We ran transition-state theory on RPBE//r2SCAN+rVV10 on the reaction O-Ta(NMe2)4* + H2O → O-Ta(NMe2)3(OH)* + HNMe2 (co-reactant's ligand exchange; following O-H* + Ta(NMe2)5 → O-Ta(NMe2)4* + HNMe2; the grafted Ta is bonded to one O and one OH of the surface) on hydroxylated monoclinic HfO2(-111) with 2.3×10¹⁴ cm⁻² terminal and 2.3×10¹⁴ cm⁻² bridging OH groups (1.31 nm² surface cell) (remark: r2SCAN+rVV10 missed its lab check on barriers; a barrierless path may exist; the barrier may be largely the molecule's release from another site) and found that its log10 of the rate of crossing the barrier in s⁻¹ (from the gas at 1 Torr, per free site, 200 °C) is -12.9, its log10 of the rate of crossing the barrier in s⁻¹ (from the gas at 1 Torr, per free site, 300 °C) is -10.3, its log10 of the rate of crossing the barrier in s⁻¹ (from the gas at 1 Torr, per free site, 400 °C) is -8.4, its log10 of the rate constant of crossing the barrier in s⁻¹ (from the adsorbed state, 100 °C) is -8.7, its log10 of the rate constant of crossing the barrier in s⁻¹ (from the adsorbed state, 200 °C) is -4.0 and its log10 of the rate constant of crossing the barrier in s⁻¹ (from the adsorbed state, 300 °C) is -0.9.

We ran rev-vdW-DF2//r2SCAN+rVV10 on the etch step (*O)SiF3 + HF(g) + MeOH(g) → *OH + CH3OH(g) + SiF4(g) (HF breaking the last Si-O back bond, with MeOH as the proton's relay; once the site has reacted with 2 HF) on amorphous SiO2 slab terminated with OH at an areal density of 4.1 nm⁻² (four-coordinate Si site, Si-F = 1.56/1.57/1.57 Å and Si-O = 1.60 Å in the initial state, 1.60 Å bond dissociates, 1.45 nm² periodic cell) (remark: r2SCAN+rVV10 missed its lab check on barriers; a higher saddle may lie on the way; a lower path may exist; one patch of a glass that a learned potential made; one site of one small amorphous model; the saddle covers only a later part of the step; the saddle covers only part of the step; the surface is metastable, as it has a lower form) and found that its reverse barrier (from an intermediate) is 0.50 eV.